Calculations on the Cu(Zr) defect in monoclinic zirconia in P2_1/c (charge -1) with DFT (r2SCAN) (remark: such values missed their lab check, which had only other elements; the ground state's spin is unsure) yield an initial-state Zr 3d core-level binding energy shift relative to the pristine crystal for an atom 3.0 Å from the defect center of -0.11 eV, an initial-state Zr 3d core-level binding energy shift relative to the pristine crystal for an atom 3.2 Å from the defect center of -0.10 eV, an initial-state Zr 3d core-level binding energy shift relative to the pristine crystal for an atom 3.5 Å from the defect center of -0.32 eV, an initial-state Zr 3d BE shift vs. pristine bulk (one atom at 3.6 Å from the defect center, lower-valued of 2 distinct environments there) of -0.23 eV, a mean Zr 3d BE shift vs. defect-free bulk in the initial-state approximation (2 atoms 3.6 Å from the defect centre, higher-valued of 2 groups at this distance) of -0.12 eV and an initial-state Zr 3d BE shift vs. pristine bulk (one atom at 4.1 Å from the defect center, lower-valued of 2 distinct environments there) of -0.51 eV.